First-principles data

| compound | symmetry | case | theory | remark | result |
|---|---|---|---|---|---|
| Al<sub>2</sub>BP<sub>3</sub> | P3m1 | - | DFT-PBEsol | - | lowest optical phonon at the zone centre (negative if imaginary) 87.83 cm⁻¹; mean lattice thermal conductivity at 300 K 29.72 W/(m K); lattice thermal conductivity across the c axis at 300 K 30.11 W/(m K); lattice thermal conductivity along the c axis at 300 K 28.94 W/(m K); mean lattice thermal conductivity at 300 K with a single isotope of each element 29.85 W/(m K) |
| CaF2-type iron disilicide | - | (001) plane strained biaxially by +2.4% | PET-OMat-S (machine-learned potential) | - | lowest optical phonon at the zone centre (negative if imaginary) 284.0 cm⁻¹ |
| GeS<sub>2</sub> (germanium disulfide) | P2<sub>1</sub>/c | - | r2SCAN+D3(BJ) | - | lowest optical phonon at the zone centre (negative if imaginary) 63.20 cm⁻¹ |
| Ga<sub>3</sub>V<sub>2</sub>Ti | Cmmm | under uniaxial strain of +2.4% in the [010] direction | PET-OMAD-S (machine-learned potential) | - | lowest optical phonon at the zone centre (negative if imaginary) 164.1 cm⁻¹ |
| SnCdCu<sub>2</sub>SeTe<sub>3</sub> | Cm | under uniaxial strain of -3% in the [010] direction | DFT (r2SCAN) | - | lowest optical phonon at the zone centre (negative if imaginary) 44.07 cm⁻¹ |
| V<sub>2</sub>NbTaC<sub>2</sub> | P3m1 | - | DFT-PBEsol | - | lowest optical phonon at the zone centre (negative if imaginary) 72.11 cm⁻¹; resistivity from phonons at 300 K (in the basal plane) 34.99 μΩ cm; resistivity from phonons at 300 K (along c) 31.97 μΩ cm; electron-phonon coupling constant λ 0.177; electrons' mean free path at 300 K 8.886 nm |
| TiSnPtS6 | R3 | +1.2% biaxial strain in the (0001) plane | SevenNet-0+D3(BJ) (machine-learned potential) | doubtful: it relaxed to a cell whose proportions differ from the given one's by over 8% | lowest optical phonon at the zone centre (negative if imaginary) 57.66 cm⁻¹ |
| Rb2BaSn2Te4 | C2/m | on the lattice of Cs2BaSn2Te4 | DFT-PBEsol | - | lowest optical phonon at the zone centre (negative if imaginary) 34.07 cm⁻¹ |
| ThCs<sub>2</sub>Cl<sub>4</sub>IBr | Cm | - | DFT-PBEsol | - | lowest optical phonon at the zone centre (negative if imaginary) 20.88 cm⁻¹ |
| ScFr<sub>3</sub>F<sub>6</sub> | I4/m | - | DFT (r2SCAN) | - | lowest optical phonon at the zone centre (negative if imaginary) 22.04 cm⁻¹; mean electronic relative permittivity 2.367; long-wavelength refractive index (mean over directions) 1.538; birefringence (extraordinary less ordinary index) 0.008 |
| PtSnS<sub>2</sub>Se<sub>2</sub> | P-3m1 | - | rev-vdW-DF2 | - | lowest optical phonon at the zone centre (negative if imaginary) 31.56 cm⁻¹ |
| Mo<sub>2</sub>Ti | Fd-3m | - | DFT-PBEsol | - | lowest optical phonon at the zone centre (negative if imaginary) 159.6 cm⁻¹; electron-phonon coupling constant λ 0.292; electrons' mean free path at 300 K 9.284 nm |
| TiNb<sub>2</sub>Mg<sub>2</sub> | I4/mmm | - | hybrid DFT (HSE06) | - | lowest optical phonon at the zone centre (negative if imaginary) 64.06 cm⁻¹ |
| RhSrSi | P4/nmm | - | PET-OMat-S (machine-learned potential) | - | lowest optical phonon at the zone centre (negative if imaginary) 92.24 cm⁻¹ |
| IrAuS<sub>2</sub> | R-3m | - | PET-OMat-S (machine-learned potential) | - | lowest optical phonon at the zone centre (negative if imaginary) 74.63 cm⁻¹ |
| CdPb<sub>2</sub>I<sub>6</sub> | P-31m | - | rev-vdW-DF2 | - | lowest optical phonon at the zone centre (negative if imaginary) 18.72 cm⁻¹ |
| AlB4N5 | I-4 | - | DFT-PBEsol | - | lowest optical phonon at the zone centre (negative if imaginary) 450.9 cm⁻¹; mean electronic relative permittivity 4.737; mean lattice thermal conductivity at 300 K 184.0 W/(m K); lattice thermal conductivity across the c axis at 300 K 184.3 W/(m K); lattice thermal conductivity along the c axis at 300 K 183.6 W/(m K); mean lattice thermal conductivity at 300 K with a single isotope of each element 198.8 W/(m K) |
| Sr2CAs2ClBr | Cm | -1% uniaxial strain along [010] | SevenNet-0+D3(BJ) (machine-learned potential) | doubtful: it relaxed to a cell whose proportions differ from the given one's by over 8% | lowest optical phonon at the zone centre (negative if imaginary) 49.02 cm⁻¹ |
| ordered AlP<sub>0.2</sub>As<sub>0.8</sub> | Imm2 | - | GFN1-xTB (tight binding) | - | lowest optical phonon at the zone centre (negative if imaginary) 57.23 cm⁻¹ |
| Al<sub>3</sub>NiCu<sub>2</sub> | P4/mmm | - | HSE12s | - | lowest optical phonon at the zone centre (negative if imaginary) 118.2 cm⁻¹ |
| Ga<sub>5</sub>P<sub>2</sub>As<sub>2</sub>Sb | R3m | - | DFT (r2SCAN) | - | lowest optical phonon at the zone centre (negative if imaginary) 41.70 cm⁻¹; mean lattice thermal conductivity at 300 K 22.82 W/(m K); lattice thermal conductivity across the c axis at 300 K 27.04 W/(m K); mean lattice thermal conductivity at 300 K with a single isotope of each element 23.38 W/(m K) |
| Mg<sub>2</sub>Si<sub>2</sub>P<sub>3</sub>Bi | C2 | - | PET-OMat-S (machine-learned potential) | - | lowest optical phonon at the zone centre (negative if imaginary) 72.54 cm⁻¹ |
| Ni4LiSb | C2/m | - | DFT (r2SCAN) | - | lowest optical phonon at the zone centre (negative if imaginary) 136.4 cm⁻¹ |
| CaGeF<sub>6</sub> | R-3 | - | hybrid DFT (HSE06) | - | lowest optical phonon at the zone centre (negative if imaginary) 38.29 cm⁻¹ |